When ZrO(SO4) (P4/nmm) is calculated with r2SCAN, of the electrons alone, at long wavelengths, the refractive index is 1.857 and the birefringence is 0.249.
We ran DFT-PBEsol on Li₂HgCd (F4̄3m, No. 216) and found that its energy of formation is -0.34 eV per atom.
We ran r2SCAN+rVV10 on Li₅Si₂ (R3̄m, No. 166) and found that its density is 1.52 g/cm³, its energy above competing phases is -7 meV/atom, its cohesive energy is 2.82 eV/atom and its states at Fermi level is 0.14 per eV per atom.
We ran r2SCAN+rVV10 on cubic BZO (Pm3̄m, No. 221) and found that its energy of formation is -3.67 eV per atom. Measurements on it find a formation enthalpy of -1779.5 kJ/mol, or -3.6886 eV/atom (298 K).